First-principles data

With r2SCAN, we obtain for the TiCu2Au(201) surface in Pmmn, orthorhombic an E_vac − EF of 4.46 eV.

Calculations on the BaPd6TiSe2S6(10-11) surface in R-3, rhombohedral with r2SCAN yield an E_vac − EF of 2.96 eV.

Calculations on the Hf3Zn11(100) surface in Immm, orthorhombic with r2SCAN yield an E_vac − EF of 4.63 eV.

Calculations on the MnFe(021) surface in Pmmn, orthorhombic with r2SCAN yield an E_vac − EF of 3.80 eV.

Calculations on the (001) surface of FePdSi in Pnma with r2SCAN yield an E_vac − EF of 4.69 eV.

With r2SCAN, we obtain for the WFeB(001) surface in Pnma, orthorhombic an E_vac − EF of 4.28 eV.

Calculations on the MnCo2Ga5(01-12) surface in R-3m, rhombohedral with r2SCAN yield an E_vac − EF of 4.35 eV.

Calculations on the (221) surface of Nb3In in Pm-3n with r2SCAN yield an E_vac − EF of 3.94 eV.

With r2SCAN, we obtain for the ZrNb5C5(201) surface in C2/m, monoclinic an E_vac − EF of 3.34 eV.

With PBEsol, we obtain for the NiPd2CuAu4(112) surface in P4/mmm, tetragonal an E_vac − EF of 5.29 eV.

Calculations on the Co3Ga(111) surface in P4/mmm, tetragonal with r2SCAN yield an E_vac − EF of 4.86 eV.

Calculations on the alpha-Rh2As(111) surface with r2SCAN yield an E_vac − EF of 4.69 eV.

Calculations on the (311) surface of Fe2CoIr3 in Cmmm with r2SCAN yield an E_vac − EF of 5.07 eV.

With PBEsol, we obtain for the VSn2(011) surface in Fddd, orthorhombic an E_vac − EF of 4.24 eV.

Calculations on the (112) surface of Mn4OsIr2Ga in P4/mmm with r2SCAN yield an E_vac − EF of 4.84 eV.

With r2SCAN, we obtain for the TaNiB(001) surface in Pnma, orthorhombic (nonmagnetic calculation) an E_vac − EF of 4.53 eV.